Computed values

HISS run on Ni5Al3 (space group Cmmm) finished: calculated electronic band gap = 0.00 eV